{"compound": "Na2ZnSi3O8", "space_group": "P21", "method": "G0W0 from r²SCAN (with r²SCAN's spin-orbit coupling added)", "smallest direct bandgap in single-shot GW (G₀W₀) with spin–orbit effects [eV]": 7.51, "computed ΔE_g (direct minus fundamental, SOC-corrected G0W0) [eV]": 0.02}
{"compound": "Ga5P3Se3", "space_group": "Pmm2", "method": "HSE", "HSE06 Fermi surface complexity factor for electrons": 1, "minimum eigenvalue of the electron effective mass tensor at the HSE06 level [m0]": 0.16, "HSE06 electron effective mass along the heaviest direction [m0]": 0.38, "HSE06 minimum direct CB1–CB2 splitting near the CBM [eV]": 0.19, "assured electron complexity factor (HSE06)": 1, "assured DOS mass m_d* for electrons from HSE06 [m0]": 0.24}
{"compound": "Sb2Te2S", "space_group": "R-3m", "method": "HSE06+D3", "V/N [Å^3/atom]": 27.6}
{"compound": "Ba4PdO6", "space_group": "R-3c", "system": "temperature: 900, bands: hse06, doping: 19", "method": "Boltzmann transport at a constant relaxation time (r²SCAN's bands fitted to HSE06's, with spin-orbit coupling)", "thermoelectric power from the band structure alone for 10¹⁹ holes/cm³ at 900 K [uV/K]": 505, "conductivity effective mass m*_c for 10¹⁹ cm⁻³ p-type doping at 900 K [m0]": 2.30, "complexity factor at 900 K under 10¹⁹ cm⁻³ hole doping": 0.6, "power factor S²σ at optimal hole doping at 900 K for a relaxation time of 10 fs [μW/(cm K²)]": 19.0, "(S²σ)_max for hole doping along the highest-PF axis (CRTA, τ = 10 fs, T = 900 K) [μW/(cm K²)]": 35.6, "peak σS² along the most favourable axis relative to σS² along the least favourable axis at equal p-type doping (900 K)": 3.3}
{"compound": "gallium tantalate", "space_group": "C2/m", "method": "r²SCAN", "shear elastic modulus [GPa]": 71, "elastic modulus [GPa]": 191}
{"compound": "(021) Ni3Sn surface", "space_group": "Pmmn", "system": "spin-restricted", "method": "r²SCAN", "E_vac − E_F [eV]": 4.69}
{"compound": "KNaGdNbO5", "space_group": "P4/nmm", "method": "Boltzmann equation in the hybrid HSE06", "remark": "without scattering by spins", "max-to-min anisotropy ratio of the phonon thermal conductivity at 300 K from HSE06 BTE calculations": 1.55, "lattice thermal conductivity along the least conductive direction at 300 K (BTE, HSE06) [W m-1 K-1]": 1.77, "HSE06-BTE ⟨κ_l⟩ at 300 K [W m-1 K-1]": 2.42, "average lattice thermal conductivity at 300 K for a grain size of 50 nm (HSE06) [W m-1 K-1]": 1.8}
{"compound": "Zr3SnC", "space_group": "Cmcm", "system": "(010) surface", "method": "r²SCAN", "surface energy σ [J/m^2]": 1.67}
{"compound": "Na2In3Ge", "space_group": "Cm", "method": "G0W0 from r²SCAN", "hot-electron lifetime at 2 eV (G0W0) [fs]": 7.5, "mean free path for inelastic scattering of 2 eV electrons at the G0W0 level [nm]": 5.2, "mean free path for inelastic scattering of 5 eV electrons at the G0W0 level [nm]": 1.6, "G0W0 hole lifetime at 2 eV [fs]": 5.3, "inelastic scattering length of holes at 2 eV in the G0W0 approximation [nm]": 2.8}
{"compound": "MgZnS2", "space_group": "I-42d", "method": "HSE", "net spin moment [Bohr magnetons per atom]": 0.00}
{"compound": "RbV3O8", "space_group": "P21/m", "system": "temperature: 300", "method": "Boltzmann equation in the hybrid HSE06", "HSE06-BTE ⟨κ_l⟩ at 300 K [W m-1 K-1]": 1.19, "lattice thermal conductivity along the least conductive direction at 300 K (BTE, HSE06) [W m-1 K-1]": 0.49, "max-to-min anisotropy ratio of the phonon thermal conductivity at 300 K from HSE06 BTE calculations": 3.35, "avg. phonon linewidth/frequency (300 K, BTE, HSE06) [%]": 3.70, "coherence fraction κ_C/κ_L at 300 K (HSE06, BTE) [%]": 29.00}
{"compound": "(01-14) Zr6Tc5Au surface", "space_group": "P-3m1", "method": "r²SCAN", "E_vac − E_F [eV]": 4.21}
{"compound": "Au3Pb", "space_group": "I4/mmm", "method": "r²SCAN", "computed bandgap energy [eV]": 0.00}
{"compound": "Y3MnCo8", "space_group": "R-3m", "method": "r²SCAN", "density ρ [g/cm^3]": 7.38, "decomposition energy ΔE_d (compound minus competing phases) [meV atom⁻¹]": 53, "cohesive energy [eV/atom]": 4.55, "DOS at E_F [per eV per atom]": 0.83}
{"compound": "Te2Se", "space_group": "P63mc", "method": "HSE06, with r²SCAN's spin-orbit correction", "computed band gap energy E_g of the photodiode material [eV]": 0.49}
{"compound": "Ba2MnTe3", "space_group": "Pnma", "method": "HSE", "computed smallest direct band-gap energy E_g,dir [eV]": 2.09, "computed fundamental gap including spin–orbit effects [eV]": 1.96}
{"compound": "Y4CoGe8", "space_group": "Cm", "method": "r²SCAN", "net spin moment [Bohr magnetons per atom]": 0.00}
{"compound": "InAlTe3", "space_group": "Cc", "method": "r²SCAN", "bulk elastic modulus [GPa]": 24}
{"compound": "(30-31) BaPd3Au2 surface", "space_group": "P6/mmm", "method": "r²SCAN", "E_vac − E_F [eV]": 3.84}
{"compound": "trinickel silicide", "space_group": "Pm-3m", "method": "r²SCAN", "V/N [Å^3/atom]": 10.4}
{"compound": "samarium orthoantimonate", "space_group": "P-1", "method": "r²SCANh", "electronic contribution to the dielectric constant": 3.90, "lowest optical phonon frequency at Γ [cm⁻¹]": 72, "highest zone-centre vibrational frequency including the LO shift [cm⁻¹]": 808}
{"compound": "Cu2SiSe3", "space_group": "Cc", "method": "phonons at Γ and the response to a field (r²SCAN+rVV10)", "ε_static as supplied to AMSET": 12.0, "effective polar phonon energy [meV]": 34}
{"compound": "Hg5Te4Se", "space_group": "R3m", "method": "r²SCAN+rVV10", "density ρ [g/cm^3]": 7.88, "decomposition energy ΔE_d (compound minus competing phases) [meV atom⁻¹]": 14, "cohesive energy [eV/atom]": 1.81, "DOS at E_F [per eV per atom]": 0.01}
{"compound": "(100) Ni4Sn surface", "space_group": "Imma", "method": "r²SCAN", "E_vac − E_F [eV]": 4.66}